We ran r²SCAN+U on the (010) surface of Cu2Fe2Ge4O13 (P21/m) (ending in half a plane of Cu over Fe, 4 O, Ge4O5, 4 O, Fe, 2 Cu and Fe) and found that its Cu magnetic moment (topmost sites, within atomic spheres) is 0.63 μ_B and its Fe magnetic moment (topmost sites, within atomic spheres) is 3.76 μ_B.
When the (11-2) facet of SrV4O8 (C2/m) (2 O termination above 2 V) is calculated with r2SCAN, the V magnetic moment (topmost sites, within atomic spheres) is 1.00 μ_B.
When the (001) facet of BaSr2FeO5 (Immm) (Sr termination above O) is calculated with r2SCAN, the Fe magnetic moment (topmost sites, within atomic spheres) is 3.20 μ_B.
When the (0001) facet of hexagonal MnNiGe (half a layer of Mn termination above NiGe) is calculated with r2SCAN, the Mn magnetic moment (topmost sites, within atomic spheres) is 4.04 μ_B.
When the (110) facet of FeGa5 (I4/mcm) (half a layer of Ga termination above Ga) is calculated with r2SCAN, the Fe magnetic moment (topmost sites, within atomic spheres) is 2.05 μ_B.
When the (10-11) facet of CeCu2Zn3 (P6/mmm) (half a layer of Zn termination above Cu) is calculated with r2SCAN, the Ce magnetic moment (topmost sites, within atomic spheres) is 1.00 μ_B.
We ran r2SCAN on the (001) facet of TiCu2 (Cmcm) (TiCu2 termination above TiCu2) and found that its Ti magnetic moment (topmost sites, within atomic spheres) is 0.69 μ_B.
We ran r2SCAN on the (100) surface of CeZn3 (Pnma) (ending in Zn over Zn and CeZn) and found that its Ce magnetic moment (topmost sites, within atomic spheres) is 1.07 μ_B.
When the (10-14) facet of ZnMnO3 (R-3) (O termination above 2 O) is calculated with r²SCAN+U, the Mn magnetic moment (topmost sites, within atomic spheres) is 2.63 μ_B.
We ran r²SCAN+U on the (100) facet of BaNd2NiO5 (Immm) (BaNd2NiO5 termination above BaNd2NiO5) (remark: 4f moments left out) and found that its Ni magnetic moment (topmost sites, within atomic spheres) is 1.61 μ_B.
We ran r2SCAN on the (111) facet of SrCu2O3 (Cmmm) (O termination above Cu) and found that its Cu magnetic moment (topmost sites, within atomic spheres) is 0.38 μ_B.
We ran r²SCAN+U on the (010) facet of Ca3Fe4V6O24 (P-1) (O termination above FeO2) and found that its Fe magnetic moment (topmost sites, within atomic spheres) is 3.77 μ_B.
When the (110) facet of K2PbNi(NO2)6 (Fm-3) (O termination above 2 O, 2 N, O and 2 O) is calculated with r²SCAN+U, the Ni magnetic moment (topmost sites, within atomic spheres) is 1.56 μ_B.
We ran r²SCAN+U on the (111) facet of TiWO4 (Cmmm) (2 O termination above TiW) and found that its W magnetic moment (topmost sites, within atomic spheres) is 0.67 μ_B.
When the (01-1) facet of AgTiF6 (P-1) (F termination above 2 F) is calculated with r2SCAN, the Ag magnetic moment (topmost sites, within atomic spheres) is 0.60 μ_B.
When the (11-20) surface of Sr4RuO6 (R-3c) (ending in 2 Sr over 2 O) is calculated with r2SCAN, the Ru magnetic moment (topmost sites, within atomic spheres) is 1.06 μ_B.
We ran r²SCAN+U on the (001) facet of LiCeP4O12 (C2/c) (O (out of PO2) termination above O, PO (out of PO2) and PO) and found that its Ce magnetic moment (topmost sites, within atomic spheres) is 0.94 μ_B.
We ran r2SCAN on the (110) facet of BaCuF4 (Cmc2_1) (F termination above Ba) and found that its Cu magnetic moment (topmost sites, within atomic spheres) is 0.73 μ_B.
When the (001) facet of Sr6FeIr2O12 (C2/m) (3 O termination above 3 Sr) is calculated with r2SCAN, the Ir magnetic moment (topmost sites, within atomic spheres) is 0.72 μ_B and the Fe magnetic moment (topmost sites, within atomic spheres) is 3.79 μ_B.
We ran r2SCAN on the (021) facet of Fe6Ge5 (C2/m) (3 Ge termination above 2 Fe) and found that its Fe magnetic moment (topmost sites, within atomic spheres) is 2.79 μ_B.
When the (110) facet of RhPt4 (I4/m) (half a layer of Rh termination above Pt) is calculated with r2SCAN, the Rh magnetic moment (topmost sites, within atomic spheres) is 0.91 μ_B and the Pt magnetic moment (topmost sites, within atomic spheres) is 0.22 μ_B.
When the (210) surface of pyrite-type MnTe2 (Pa-3) (ending in half a plane of Mn over Te) is calculated with r²SCAN+rVV10, the Mn magnetic moment (topmost sites, within atomic spheres) is 4.13 μ_B.
We ran r2SCAN on the (10-10) facet of NiAs-type TiSb (Sb termination above 2 Ti) and found that its Ti magnetic moment (topmost sites, within atomic spheres) is 0.06 μ_B.
We ran r2SCAN on the (103) facet of NiPt5 (P4/mmm) (NiPt5 termination above NiPt5) and found that its Pt magnetic moment (topmost sites, within atomic spheres) is 0.24 μ_B and its Ni magnetic moment (topmost sites, within atomic spheres) is 1.17 μ_B.